Calculated properties

Task: estimate the PBEsol molecular dynamics result for a primary knock-on gallium atom in gallium nitride GaN (P63mc) (wurtzite structure, bonded to 4 N, 192-atom cell at 0 K, kicked along [-0.7 1 -0.3 0.12], 50° from pointing at a bonded neighbour, on a line that passes 0.8 Å from the Ga atom 3.1 Å ahead) (remark: not checked against measurements).
Answer: threshold displacement energy (for any lasting damage) 41.0 eV

Q: What does LAK on r2SCAN geometries give for an O atom (bonded to 3 In; 3.87 Å from the defect) at interstitial H (charge +1; as a hydroxyl; nearest metals In at 2.7 Å, In at 2.7 Å, In at 2.9 Å, Zn at 3.1 Å and In at 3.1 Å) in amorphous phase of In-Ga-Zn-O with 10:1:1 cation stoichiometry (remark: such values missed their lab check; a learned potential made the glass)?
A: The quadrupole coupling C_Q of ¹⁷O is 4.69 MHz.

Q: What does r2SCAN + T-matrix give for the Rh_{Si} defect in β-Si3N4 (charge +1) (remark: not checked against measurements; the defect's scattering is probably a little low; a charged defect's resonance can depend on the cell's size; this method makes the pure crystal's conductivity far too high)?
A: The lowest resonant phonon-scattering frequency (sharp or broad, from the scattering phase shifts) is 3.5 THz.

Q: What does harmonic transition-state theory on RPBE//rev-vdW-DF2 give for the surface reaction Al(CH3)2BrCl* + ZrBr3* → Zr(CH3)Br3* + Al(CH3)BrCl* on Al-terminated D0_23-ZrAl3(110) (remark: further bonds break past the saddle)?
A: The log10 of the forward rate constant in s⁻¹ (200 °C, per site at unit coverages) is -7.0, the log10 of the forward rate constant in s⁻¹ (300 °C, per site at unit coverages) is -3.6, the log10 of the forward rate constant in s⁻¹ (400 °C, per site at unit coverages) is -1.3 and the log10 of the backward rate constant in s⁻¹ (300 °C, per site at unit coverages) is -7.1.

Task: estimate the HSE06-D3(BJ)//r2SCAN+rVV10 result for the reaction O-H* + Zr(OMe)4 → O-Zr(OMe)3* + MeOH (first ligand exchange) on hydroxylated monoclinic ZrO2(-111), with 4.5 bridging OH per nm² (1.33 nm² cell) (remark: not checked against measurements; includes a rearrangement of the surface).
Answer: adsorption energy before reaction (negative if bound) -4.22 eV

Q: What does r²SCAN give for one impact of a neutral 50 eV Ar atom on Mo(110), with half a layer of O in threefold hollows (2×1) (incident along the normal, aimed at a point 0.1 Å from the highest atom, which is O, on a line that passes 0.10 Å from O 1.1 Å above the top and 1.65 Å from Mo at the top, slab at 0 K, at the moment of the greatest force on the projectile) (remark: not checked against measurements; one trajectory, not a mean)?
A: The potential energy (relative to the slab at rest and the projectile far away) is 19.90 eV.

Task: estimate the HISS result for an O vacancy near the SiO2/polar-Al0.25Ga0.75N interfaces (3.0 Å into the amorphous SiO2 from interface 1, the metal face, (0001), of Al0.25Ga0.75N against SiO2, total charge 0, reaction: Si-Si + a free H atom → Si• + H-Si, or a bridge of H) (remark: one path at one site in one model; not checked against measurements).
Answer: energy of the initial state relative to the neutral site alone and a free H atom 0.04 eV, energy of the transition state relative to the neutral site alone and a free H atom 0.28 eV and energy of the final state relative to the neutral site alone and a free H atom -0.54 eV

Task: estimate the HSE06+D3(BJ) result for a near-interfacial O vacancy in the am-Al2O3/SnO(001) heterostructure (1.5 Å into the amorphous Al2O3 from interface 2, at a site bonded to 3 Al) (remark: one site in one model; one charge is only metastable; a lower structure may be missing; this method missed its lab check).
Answer: transition level above valence band of amorphous Al2O3 (+2/0) 3.00 eV and transition level below conduction band of amorphous Al2O3 (+2/0) 2.44 eV

Q: What does r²SCAN give for a Ga atom (bonded to 4 O and 1 H; to 4 O without the defect; 1.85 Å from the defect) at interstitial H (charge -1; as H on metal; nearest metals Ga at 1.6 Å, Ga at 1.8 Å, Ga at 2.8 Å, Ga at 2.8 Å and Ga at 3.0 Å) in amorphous-phase Ga2O3 (remark: not checked against measurements; a learned potential made the glass; usually not the lowest form at this charge; includes a lasting rearrangement of the glass; without the cell's charged background, about 0.2 eV higher per unit of positive charge; with the core hole its sign may differ)?
A: The initial-state Ga 1s binding-energy shift (relative to its element's mean in the defect-free film) is 0.06 eV and the initial-state Ga 1s binding-energy shift (relative to the same atom without the defect) is 0.38 eV.

Q: What does r²SCAN give for wurtzite Zn0.67Mg0.33O with 8.33% Na on the cation sublattice compensated by V_O on 4.17% of O sites (stress-free, one quasi-random Zn28Mg16Na4O46 cell, lowest unconstrained path found for polarization reversal in 48 formula units) (remark: not checked against measurements)?
A: The switching barrier is 49.6 meV per formula unit.

Q: What does rev-vdW-DF2 give for an antiparallel bilayer of CdCl2 on GaSe midway between AbbA BaC and AbbA CbA stacking (sites lettered from the bottom, anions in capitals, strained to a common lattice) (remark: not checked against measurements; sensitive to the choice of valence shells)?
A: The energy relative to AbbA BaC stacking is 12.10 meV per unit cell and the interlayer spacing between the facing atomic planes is 3.231 Å.

Q: What does r2SCAN-D4//ωB97X-D3(BJ) give for the gas-phase dissociative electron attachment e⁻ + ScCl3(py) → ScCl2(py)⁻ + Cl (py: pyridine) (remark: not checked against measurements; a ground state's spin is unsure)?
A: The thermochemical threshold energy at 0 K is 3.85 eV.

Q: What does r²SCAN give for an O atom (bonded to 2 Ga and 2 Zn; 2.80 Å from the defect) at interstitial H (charge -1; as H on metal; nearest metals Ga at 1.6 Å, Ga at 2.7 Å, Ga at 2.9 Å, Zn at 3.2 Å and Zn at 3.4 Å) in amorphous phase of In-Ga-Zn-O with 1:2:1 cation stoichiometry (remark: such values missed their lab check; a learned potential made the glass; usually not the lowest form at this charge)?
A: The quadrupole coupling C_Q of ¹⁷O is 1.68 MHz and the field-gradient asymmetry η is 0.43.

Task: estimate the HSE result for an As vacancy with added F near the interface of Al2O3 on GaAs(001) terminated by Ga (1.7 Å into the GaAs from interface 1, the upper cation-terminated (001) face of GaAs against Al2O3) (remark: one site in one model).
Answer: net spin moment (charge state +1) 1 μB, length of the F atom's shortest bond, to Ga (charge state +1) 1.949 Å, intrinsic atomic orbital (IAO) charge of the F atom (charge state +1) -0.49 e and largest Hirshfeld spin of one atom, on Ga (charge state +1) 0.50 μB

Task: estimate the GGA-PBEsol result for the band of the skeletal bend at N bonded to two C and Hf (mixed with the skeletal bend at Hf bonded to C and three N; symmetric Hf-N stretch of N bonded to two C and Hf; one mode per cell) at the reacting site after the step C-H* + Hf(NMe2)4 → C-Hf(NMe2)3* + HNMe2 on H/diamond(111) (one H on each outermost C) (0.9 nm² cell) (remark: not checked against measurements; the product may have lower forms; rough, from few k-points).
Answer: infrared intensity (per cell, summed over both in-plane directions) 0.0 km/mol

Task: estimate the HSE result for C on N's site next to a vacancy of O in Si2N2O (Cmc21) (in its lowest form at each charge) (remark: not checked against measurements).
Answer: change in formation energy at a hydrostatic volume change of -1.5% (charge -1, Fermi level at the valence band top) -13 meV, change in formation energy at a hydrostatic volume change of +1.5% (charge -1, Fermi level at the valence band top) 19 meV, change in formation energy at -2% biaxial strain in the (001) plane (charge -1, Fermi level at the valence band top) -221 meV, change in formation energy at +2% biaxial strain in the (001) plane (charge -1, Fermi level at the valence band top) 213 meV, change in formation energy at -1% strain under uniaxial stress along [100] (charge -1, Fermi level at the valence band top) -135 meV and change in formation energy at +1% strain under uniaxial stress along [100] (charge -1, Fermi level at the valence band top) 120 meV

Q: What does r²SCAN give for wurtzite ZnS with Ca on 25% of the cation sites (stress-free, one quasi-random Zn36Ca12S48 cell) (remark: not checked against measurements)?
A: The longitudinal sound speed along c at open circuit is 4.86 km/s.

Q: What does r2SCAN+rVV10 give for the band of the bend of OH bonded to Si (mixed with the Si-O stretch of OH bonded to Si; motion of the slab's own bonds; the lower in wavenumber of 2 such; 2 modes per cell) at the reacting site before the step O-Hf(C5H5)(OH)2* + H2O → O-Hf(OH)3* + CpH (earlier: HfCp(NMe2)3 binds at O-H and loses NMe2 as HNMe2, then H2O replaces the grafted group's NMe2 with OH, releasing HNMe2 (twice)) on α-cristobalite SiO2(101) with a single-silanol density of 4.9 nm⁻² (1.6 nm² cell) (remark: such values missed their lab check in r2SCAN+rVV10)?
A: The harmonic wavenumber (intensity-weighted mean) is 1002 cm-1.

Task: estimate the rev-vdW-DF2 result for atomic chlorine adsorbed on suspended monolayer 2H-WS2 subjected to 2% equibiaxial tension (remark: not checked against measurements).
Answer: binding energy of the free neutral atom to the sheet (positive if bound) 0.96 eV

Q: What does r2SCAN on r2SCAN+rVV10 geometries give for the reaction Nb-O + H2S → Nb-SH + H-O of one molecule with one Nb-O bond in vitreous Nb2O5 (mean over 3 typical bonds) (remark: the same calculation in r2SCAN+rVV10 missed its lab check on reaction energies; a learned potential made the glass; the search is unsure in glasses with a metal; many such bonds gave no path; at some sites the attacked bond doesn't fully break)?
A: The reaction energy (from the free gas and the empty glass, negative if favourable) is 0.96 eV.

Task: estimate the GGA-PBEsol result for rutile TiO2 with 1 B for Ti and 1 interstitial H in 16 formula units (lowest arrangement found, stress-free, space group P1, the ideal rutile cell's axes a ≤ b) (remark: not checked against measurements; the rutile cell can't hold a distortion that may lower it).
Answer: lattice constant a 4.583 Å, lattice constant b 4.641 Å, lattice constant c 2.925 Å, volume per formula unit 31.10 Å³ and largest deviation of a cell angle from 90° 0.2 degrees

Q: What does HSE give for an O vacancy near the interface of amorphous SiO2 on β-Ga2O3(-201) (0.9 Å into the β-Ga2O3 from interface 2, total charge +1, reaction: H in the O vacancy → the vacancy + H on a nearby anion) (remark: one path at one site in one model; not checked against measurements)?
A: The forward barrier is 1.54 eV.

Q: What does HSE give for a Si atom (bonded to 3 C at 1.86 to 1.88 Å and 1 S at 2.27 Å; bonded to the added S; 0.8 Å into the 4H-SiC from the interface at the Si face (0001) of 4H-SiC) at a Si dangling bond (backed by three C) with added SH (charge +1; spin moment 1 μB; 0.7 Å into the amorphous SiO2 from the interface at the Si face (0001) of 4H-SiC) in a stack of 4H-SiC with SiO2 films on its polar faces (remark: one small model of the interface)?
A: The intrinsic-atomic-orbital (IAO) charge of Si (ground state) is 1.00 e.

Q: What does r2SCAN+rVV10 on rev-vdW-DF2 geometries give for an ordered monolayer of the thiol C4H10S (R-SH → RS* + ½ H2, R = butyl) on pristine Al(111) (4.15 molecules per nm², 2 per cell) (remark: not checked against measurements; a thicker slab binds a little more weakly)?
A: The reaction energy per molecule (from the uncoated surface and the gas, negative if favourable) is -1.40 eV.

Task: estimate the HSE result for interstitial H in amorphous In2O3 (in cells of 150 atoms) (150-atom sample no. 6, Fermi level at the conduction band minimum, against ½H2) (remark: a learned potential made the glass; not checked against measurements; the trap may ionise in a larger cell).
Answer: formation energy at the most stable site (charge -1, as a hydroxyl beside two trapped electrons) 0.13 eV

Q: What does rev-vdW-DF2 give for Ta_n (n = 5) on bare rutile-phase TiO2(110) (lowest form found, unreacted with the surface) (remark: the same calculation in r2SCAN+rVV10 missed its lab check; rests on an intact structure that is metastable against reacting with the surface; depends on the slab's thickness)?
A: The energy per atom relative to the bulk metal is 1.42 eV, the binding energy per atom against free atoms (positive if bound) is 6.84 eV and the energy to split into adsorbed clusters of 3 and 2 atoms is 2.26 eV.

Q: What does ωB97M-V/SMD//B3LYP-D4 give for the aqueous cleavage of the Si-H bond of Si(OSiH3)(SiH3)2-H (a cluster model of silicon's native oxide) by OH⁻ with N(CH3)4⁺ (3 further explicit waters, etchant at 1 mol/L, its parts already together, associative path) (remark: this method missed its lab check; rough, as its top isn't a saddle)?
A: The gas-phase electronic part of the Gibbs energy barrier at 25 °C is 53.8 kJ/mol, the continuum solvation part of the Gibbs energy barrier at 25 °C is -9.8 kJ/mol, the zero-point part of the Gibbs energy barrier at 25 °C is -12.3 kJ/mol, the thermal enthalpy part of the Gibbs energy barrier at 25 °C is -2.9 kJ/mol and the entropic (-TΔS) part of the Gibbs energy barrier at 25 °C is 6.1 kJ/mol.

Q: What does rev-vdW-DF2 give for the reaction Ni(iPr-dad)2* → Ni(iPr-dad)* + iPr-dad* on Al/Ni-terminated NiAl(110) precovered with 21.9 Ni per nm² (1.64 nm² cell, iPr-dad: 1,4-diisopropyl-1,4-diazabutadiene) (remark: this method missed its lab check on clean surfaces' barriers; the barrier may be far too high, as the path may not begin at the reactant's lowest pose; the program warned about an electronic state; DFT didn't follow the whole path; it binds differently on the clean surface; the clean surface's value is doubtful)?
A: The energy of the transition state less that on the clean surface, both relative to the gas is -1.42 eV.

Task: estimate the LAK on r2SCAN geometries result for an O atom (bonded to 4 Zn at 1.90 to 2.04 Å) in amorphous Ga-Zn oxide (Ga:Zn = 1:2) (defect-free, quenched sample 4) (remark: such values missed their lab check; a learned potential made the glass).
Answer: quadrupole coupling C_Q of ¹⁷O 1.69 MHz

Task: estimate the DD-PBE0 on HSE06 geometries result for the Cu_{i}–N_{O} complex in m-HfO2 (charge +1, spin 1/2, on the O site with 3 Hf at a mean 2.08 Å, about C1 symmetry, nucleus: O with 1 Cu at 1.95 Å and 3 Hf at 2.15 to 2.19 Å, 1.95 Å from the atom with the most spin, mean of 2 alike).
Answer: isotropic ¹⁷O hyperfine coupling a -48.0 MHz, axial ¹⁷O hyperfine coupling b (A∥ = a + 2b) -17.9 MHz, quadrupole coupling eQVzz/h of ¹⁷O -3.08 MHz and net spin on the atom (in its Voronoi cell) 0.101 electrons

Q: What does r²SCAN give for Ru migration by the vacancy mechanism in TaN (P-62m) (on Ta's site, paired with a vacancy of Ta)?
A: The Bader charge of Ru (at the transition state) is 0.05 e, the magnetic moment of Ru (at the transition state) is 0.04 μB, the relaxation volume (at the transition state) is 4.1 Å³, the shortest Ru-N distance (at the transition state) is 2.02 Å and the shortest Ru-Ta distance (at the transition state) is 2.54 Å.

Task: estimate the transition-state theory with Eckart tunneling on ωB97M-V//ωB97X-D3(BJ) result for the gas-phase protolysis MoCp2Cl2 + HI → MoCpCl2I + CpH (remark: this method missed its lab check on rates; needs a change of spin, so may be far slower).
Answer: log10 of the rate constant in cm³ molecule⁻¹ s⁻¹ (100 °C, triplet path, high-pressure limit) -34.8, log10 of the rate constant in cm³ molecule⁻¹ s⁻¹ (200 °C, triplet path, high-pressure limit) -30.3, log10 of the rate constant in cm³ molecule⁻¹ s⁻¹ (300 °C, triplet path, high-pressure limit) -27.3 and log10 of the rate constant in cm³ molecule⁻¹ s⁻¹ (400 °C, triplet path, high-pressure limit) -25.2